DFT results

[DFT (PBEsol)] YPdZn4 (F-43m): mean density of states in a window of roughly ±0.4 eV centred on E_F = 0.554 states/eV per atom
[hybrid DFT (HSE06)] HfCuSn (#186), titanium substituting for hafnium, 1 of 12 replaced: mean density of states in a window of roughly ±0.4 eV centred on E_F = 0.286 states/eV per atom
[DFT (r2SCAN)] ordered Ba0.25Ca0.75Al2 (#8), zinc substituting for aluminum (site 2 of 4), 1 of 24 replaced: mean density of states in a window of roughly ±0.4 eV centred on E_F = 0.480 states/eV per atom
[DFT (PBEsol)] Pt6Cu5Al (#65): mean density of states in a window of roughly ±0.4 eV centred on E_F = 0.645 states/eV per atom, polycrystalline shear modulus in the Voigt-Reuss-Hill approximation = 74.24 GPa, Hill-averaged Young's modulus = 200.6 GPa, Hill-averaged Poisson ratio = 0.351, polycrystalline P-wave velocity = 4.539 km s⁻¹, transverse sound velocity v_t of the polycrystalline aggregate = 2.175 km s⁻¹
[HSE06+D3(BJ)] Sn2Se3 (#166), neutral tin-site vacancy, calculated in a cell of 35 atoms: mean density of states in a window of roughly ±0.4 eV centred on E_F = 0.238 states/eV per atom
[DFT (PBEsol)] TiVMoCo (P4mm), Fe substituting for Co, 1 in 8: mean density of states in a window of roughly ±0.4 eV centred on E_F = 0.971 states/eV per atom, spin polarization around the Fermi energy = 2.35 %, total spin moment m_s of the cell = 2.389 Bohr magnetons, largest on-site spin moment = 0.680 Bohr magnetons
[vdW-DF3-opt2] Rh2CuGe (#225), iridium substituting for rhodium, 1 of 16 replaced: mean density of states in a window of roughly ±0.4 eV centred on E_F = 0.448 states/eV per atom
[DFT (PBEsol)] MnInSn (#127): mean density of states in a window of roughly ±0.4 eV centred on E_F = 0.681 states/eV per atom, spin polarization around the Fermi energy = -27.46 %, largest on-site spin moment = 2.351 Bohr magnetons